Simulation summary

Crystal, Case, Theory, Remark, Result
(Si2Ga)≡N• dangling bond near the Si3N4/polar Al0.25Ga0.75N interfaces, "amorphous Si3N4 on Al0.25Ga0.75N(0001) (metal polarity), interface 1, 1.3 Å into the Si3N4", HSE, one site in one model; the carrier is trapped on other atoms nearby; this method missed its lab check, defect transition level (0/-1) above EV of Al0.25Ga0.75N 1.27 eV
O vacancy near the interface of a SiO2 layer on the polar faces of Al0.25Ga0.75N, "2.6 Å deep in a-SiO2 beyond interface no. 1 (metal-polar Al0.25Ga0.75N(0001)), site bound to 2 Si", HISS, one site in one model; a metastable level in HSE06; the same calculation in HSE06 missed its lab check, defect transition level (+2/+1) above EV of Al0.25Ga0.75N 2.20 eV; defect transition level (+1/0) above EV of Al0.25Ga0.75N 1.33 eV